Computed values

We ran r²SCAN+rVV10 on a free-standing (110) film of 8 cation layers cut from polar orthorhombic (Pca21) HfO2 (polar axis c, with 1 × (O replaced by 2 Cl) on each face per 36 Å² cell) (remark: not checked against measurements) and found that its spacing between cation layers 1 and 2 (counted from the surface, mean of both faces) is 1.506 Å, its spacing between cation layers 2 and 3 (counted from the surface, mean of both faces) is 2.078 Å, its spacing between cation layers 3 and 4 (counted from the surface, mean of both faces) is 1.568 Å and its spacing between cation layers 4 and 5 (counted from the surface, mean of both faces) is 2.049 Å.
When a free-standing (110) slab of polar orthorhombic (Pca21) ZrO$_2$ with 8 cation layers (polar axis c, with 1 HCl taken up on each face per 37 Å² cell) is calculated with r²SCAN+rVV10 (remark: not checked against measurements), the spacing between cation layers 1 and 2 (counted from the surface, mean of both faces) is 1.475 Å, the spacing between cation layers 2 and 3 (counted from the surface, mean of both faces) is 2.120 Å, the spacing between cation layers 3 and 4 (counted from the surface, mean of both faces) is 1.571 Å and the spacing between cation layers 4 and 5 (counted from the surface, mean of both faces) is 2.075 Å.